rutile SnO2 in P42/mnm, Nb on Sn's site next to a vacancy of Sn, charge -2, spin 1/2, about C1 symmetry, nucleus: Nb with 6 O at 1.80 to 2.17 Å, part of the defect, 5.02 Å from the atom with the most spin
functional: HSE06
remark: not checked against measurements
⁹³Nb quadrupolar coupling constant (CQ): 60.8 MHz
quadrupolar asymmetry parameter ηQ: 0.74

m-ZrO2, vacancy-Nb pair (VO–NbZr), charge -1, spin 1, on the O site with 4 Zr at a mean 2.21 Å, about C1 symmetry, nucleus: Nb with 6 O at 2.12 to 2.27 Å, part of the defect and with the most spin
functional: DD-PBE0 on HSE06 geometries
remark: not checked against measurements
⁹³Nb quadrupolar coupling constant (CQ): -27.7 MHz

monoclinic HfO2, Sc-Nb pair (ScHf–NbHf), charge -1, spin 1/2, about C1 symmetry, nucleus: Nb with 7 O at 1.96 to 2.28 Å, part of the defect and with the most spin
functional: HSE06
remark: not checked against measurements
⁹³Nb quadrupolar coupling constant (CQ): 125 MHz
quadrupolar asymmetry parameter ηQ: 0.41